Computed values

Calculations on monoclinic KHC3O2 (space group P21/c) with r²SCAN yield a C11 of 21.4 GPa, a C12 of 17.9 GPa, a C13 of 15.2 GPa, a C22 of 37.6 GPa, a C23 of 23.9 GPa and a C33 of 56.6 GPa.
Calculations on SrPdZnSi2 (space group I-4m2) with r²SCAN yield a C11 of 158 GPa, a C12 of 43.7 GPa, a C13 of 66.2 GPa, a C33 of 165 GPa, a C44 of 64.3 GPa and a C66 of 41.8 GPa.
Calculations on tetragonal YTa4C4 (space group I4/m) with r²SCAN yield a C16 of 49.0 GPa.
With r2SCAN+U, we obtain for orthorhombic VWO4 (space group Pna21) a C11 of 374 GPa, a C12 of 167 GPa, a C13 of 202 GPa, a C22 of 348 GPa, a C23 of 166 GPa and a C33 of 317 GPa.